{"formula": "S-doped wurtzite Zn₀.₆₇Mg₀.₃₃O (4.17% anion substitution)", "case": "stress-free, one quasi-random Zn32Mg16O46S2 cell", "xc": "r2SCAN", "remark": "not checked against measurements", "piezoelectrically stiffened longitudinal sound velocity along the c axis [km/s]": 6.78}
{"formula": "aluminum-doped wurtzite Zn₀.₆₇Mg₀.₃₃O (8.33% of the cation sites) with 4.17% compensating cation vacancies", "case": "stress-free, one quasi-random Zn26Mg16Al4O48 cell", "xc": "r2SCAN", "remark": "not checked against measurements", "piezoelectrically stiffened longitudinal sound velocity along the c axis [km/s]": 6.55}
{"formula": "Lu-substituted wurtzite Al₀.₇₅Sc₀.₂₅N (8.33% cation-site substitution)", "case": "stress-free, one quasi-random Al32Sc12Lu4N48 cell", "xc": "HSE06", "piezoelectrically stiffened longitudinal sound velocity along the c axis [km/s]": 8.12}
{"formula": "Gd-substituted wurtzite AlN (8.33% cation-site substitution)", "case": "(0001) film at -2% biaxial strain, one quasi-random Al44Gd4N48 cell", "xc": "LDA", "remark": "not checked against measurements", "piezoelectrically stiffened longitudinal sound velocity along the c axis [km/s]": 9.73}
{"formula": "(C, O)-codoped wurtzite Al₀.₆₇Sc₀.₃₃N (4.17% and 4.17% of anion sites, respectively)", "case": "stress-free, one quasi-random Al32Sc16C2N44O2 cell", "xc": "r2SCAN", "piezoelectrically stiffened longitudinal sound velocity along the c axis [km/s]": 8.85}
{"formula": "In-substituted wurtzite GaN (8.33% cation-site substitution)", "case": "stress-free, one quasi-random Ga44In4N48 cell", "xc": "r2SCAN", "remark": "not checked against measurements", "piezoelectrically stiffened longitudinal sound velocity along the c axis [km/s]": 7.86}
{"formula": "wurtzite GaN with Mg on 8.33% of the cation sites and Ti on 8.33% of the cation sites", "case": "(0001) film at +2% biaxial strain, one quasi-random Ga40Mg4Ti4N48 cell", "xc": "PBEsol", "remark": "not checked against measurements", "piezoelectrically stiffened longitudinal sound velocity along the c axis [km/s]": 7.37}
{"formula": "wurtzite AlN co-doped with Zn (16.7% of cation sites) and Ti (16.7% of cation sites)", "case": "(0001) film at +3% biaxial strain, one quasi-random Al32Zn8Ti8N48 cell", "xc": "r2SCAN+rVV10", "remark": "not checked against measurements", "piezoelectrically stiffened longitudinal sound velocity along the c axis [km/s]": 8.35}
{"formula": "In-substituted wurtzite GaN (8.33% cation-site substitution)", "case": "(0001) film at 0% biaxial strain, one quasi-random Ga44In4N48 cell", "xc": "PBEsol", "remark": "not checked against measurements", "piezoelectrically stiffened longitudinal sound velocity along the c axis [km/s]": 7.69}
{"formula": "Cd-substituted wurtzite ZnO (25% cation-site substitution)", "case": "(0001) film at +1% biaxial strain, one quasi-random Zn36Cd12O48 cell", "xc": "LDA", "remark": "not checked against measurements; the gap is narrow, which makes responses unsure", "piezoelectrically stiffened longitudinal sound velocity along the c axis [km/s]": 5.71}
{"formula": "wurtzite AlN with Gd on 16.7% of the cation sites", "case": "stress-free, one quasi-random Al40Gd8N48 cell", "xc": "PBEsol", "piezoelectrically stiffened longitudinal sound velocity along the c axis [km/s]": 8.20}
{"formula": "wurtzite Al₀.₇₅Sc₀.₂₅N co-doped with Zn (4.17% of cation sites) and Hf (4.17% of cation sites)", "case": "stress-free, one quasi-random Al32Sc12Hf2Zn2N48 cell", "xc": "LDA", "piezoelectrically stiffened longitudinal sound velocity along the c axis [km/s]": 8.24}
{"formula": "In-substituted wurtzite AlN (25% cation-site substitution)", "case": "stress-free, one quasi-random Al36In12N48 cell", "xc": "r2SCAN", "piezoelectrically stiffened longitudinal sound velocity along the c axis [km/s]": 8.96}
{"formula": "wurtzite AlN with Ga on 16.7% of the cation sites", "case": "stress-free, one quasi-random Al40Ga8N48 cell", "xc": "PBEsol", "piezoelectrically stiffened longitudinal sound velocity along the c axis [km/s]": 10.14}
{"formula": "hafnium-doped wurtzite GaN (18.8% of the cation sites) with 6.25% compensating cation vacancies", "case": "stress-free, one quasi-random Ga36Hf9N48 cell", "xc": "HSE06", "remark": "not checked against measurements", "piezoelectrically stiffened longitudinal sound velocity along the c axis [km/s]": 5.74}
{"formula": "wurtzite GaN with Be on 8.33% of the cation sites and Sn on 8.33% of the cation sites", "case": "stress-free, one quasi-random Ga40Be4Sn4N48 cell", "xc": "HSE06", "remark": "not checked against measurements", "piezoelectrically stiffened longitudinal sound velocity along the c axis [km/s]": 7.95}
{"formula": "Lu-substituted wurtzite Al₀.₈₃Sc₀.₁₇N (2.08% cation-site substitution)", "case": "stress-free, one quasi-random Al39Sc8LuN48 cell", "xc": "HSE06", "piezoelectrically stiffened longitudinal sound velocity along the c axis [km/s]": 9.49}
{"formula": "wurtzite AlN with Sc on 33.3% of the cation sites", "case": "(0001) film at -3% biaxial strain, one quasi-random Al32Sc16N48 cell", "xc": "PBEsol", "remark": "not checked against measurements", "piezoelectrically stiffened longitudinal sound velocity along the c axis [km/s]": 9.20}
{"formula": "Sc-substituted wurtzite GaN (25% cation-site substitution)", "case": "(0001) film at -2% biaxial strain, one quasi-random Ga36Sc12N48 cell", "xc": "PBEsol", "remark": "not checked against measurements", "piezoelectrically stiffened longitudinal sound velocity along the c axis [km/s]": 7.51}
{"formula": "wurtzite AlN with La on 33.3% of the cation sites", "case": "(0001) film at -3% biaxial strain, one quasi-random Al32La16N48 cell", "xc": "r2SCAN", "remark": "not checked against measurements", "piezoelectrically stiffened longitudinal sound velocity along the c axis [km/s]": 6.31}
{"formula": "wurtzite AlN co-doped with Ca (8.33% of cation sites) and Ti (8.33% of cation sites)", "case": "(0001) film at 0% biaxial strain, one quasi-random Al40Ca4Ti4N48 cell", "xc": "r2SCAN", "remark": "not checked against measurements", "piezoelectrically stiffened longitudinal sound velocity along the c axis [km/s]": 9.91}
{"formula": "wurtzite AlN alloyed with Zn at 2.08% of the metal sites and O at 2.08% of the non-metal sites", "case": "stress-free, one quasi-random Al47ZnN47O cell", "xc": "r2SCAN+rVV10", "piezoelectrically stiffened longitudinal sound velocity along the c axis [km/s]": 11.06}
{"formula": "wurtzite AlN with Mg on 25% of the cation sites and Ta on 12.5% of the cation sites", "case": "(0001) film at -3% biaxial strain, one quasi-random Al30Mg12Ta6N48 cell", "xc": "r2SCAN", "remark": "not checked against measurements", "piezoelectrically stiffened longitudinal sound velocity along the c axis [km/s]": 8.53}
{"formula": "wurtzite Al₀.₈₃Sc₀.₁₇N with charge-compensating vacancies on 2.08% of cation sites and 2.08% of N sites", "case": "stress-free, one quasi-random Al39Sc8N47 cell", "xc": "LDA", "piezoelectrically stiffened longitudinal sound velocity along the c axis [km/s]": 9.13}